Simulation summary

DFT (LDA) gives the (100) surface of PdAuSn8 (C222) (6.6 Å film) a specific surface energy of 0.6 J/m^2.
WC predicts that a neutral Mg vacancy (site 2 of 5) in Mg7ZnO8 (P2/m) (32-atom cell) has a total spin magnetic moment of the cell of 2 μ_B and a maximum spin magnetic moment on a single atom of 0.278 μ_B.
DFT-PBEsol predicts that a (001) thin film of CrO2 (chromium oxide) (about 7 Å thick, with Se for the outermost O) has an average DOS within approximately ±0.2 eV of the Fermi level of 0.516 states/eV per atom, a spin polarisation near the Fermi level of 79.74 % and a maximum spin magnetic moment on a single atom of 2.630 μ_B.
vdW-DF gives N_O (site 4 of 4) in Bi2TiWO8 (bismuth titanium tungsten oxide) (C2) (12.5% N) a total spin magnetic moment of the cell of 1 μ_B and a maximum spin magnetic moment on a single atom of 0.770 μ_B.
MACE-MPA-0 (machine-learned potential) predicts that SrCo2As2 (I4/mmm) has a ΔHf of -0.6 eV atom⁻¹.
PBE+D3 predicts that a neutral N vacancy (site 5 of 6) in InGaAl4N6 (Cm) (36-atom cell, from the pure elements) (remark: doubtful: it includes the strain energy of another functional's geometry) has an energy of formation of 3.1 eV.
rSCAN predicts that neutral Ti_Sr in tausonite (SrTiO3) (40-atom cell) has a maximum spin magnetic moment on a single atom of 1.506 μ_B.
PBE0@PBE gives ordered Ge1.5Sn0.5SiN4 (Pm) a calculated band-gap energy of 4.1 eV.
DFT-PBEsol gives a free-standing 2D crystal of HfSnS4 (hafnium tin sulfide) (C2/m) (1 layer) an electron affinity of 6.4 eV.
DFT-PBE predicts that the (010) surface of Bi3SbSe2Te4 (Cm) (8.6 Å film) has an electron affinity of 4.0 eV.
DFT-PBEsol gives Hf3GeSi2N8 (Pm) a mass per unit volume of 6.726 g/cm^3, a mean nearest-neighbour distance of 1.848 angstrom, a lattice constant a of 8.253 angstrom, a b-axis lattice constant of 3.174 angstrom, a unit-cell parameter c of 8.349 angstrom and an interaxial angle β in the conventional cell of 118.8 degrees.
DFT-PBE predicts that In_Ge (site 1 of 2) in GeSi2N4 (Pm) (1 in 4) has a lattice constant a of 7.808 angstrom, a b-axis lattice constant of 3.015 angstrom, a unit-cell parameter c of 7.934 angstrom, an average distance from the dopant site to its 4 nearest neighbors of 2.033 angstrom and a relative change in volume per atom of 3.551 %.
DFT-r2SCAN gives the (100) face of ThNi2P2 (thorium nickel phosphide) (P4/nmm) (10.2 Å film) a mean nearest-neighbour distance of 2.376 angstrom, a film thickness t from the outermost nuclear positions of 8.756 angstrom and a minimum nearest-neighbour distance of 2.184 angstrom.
DFT-r2SCAN gives the (001) Cu2Sb-type MnAlGe surface (5.8 Å film) (remark: doubtful: it includes the strain energy of another functional's geometry) a specific surface energy of 1.2 J/m^2.
DFT-PBE gives P substituting for O (next to 1 Ir and 2 Ti) in TiIrO4 (Pmmm) (1 in 16) an average DOS within approximately ±0.4 eV of the Fermi level of 0.328 states/eV per atom.
DFT (LDA) predicts that a neutral Si vacancy in C11b NbSi2 (I4/mmm) (27-atom cell) has a mean outward NN displacement Δr around the defect of 0.016 angstrom and a maximum atomic displacement in the host lattice of 0.118 angstrom.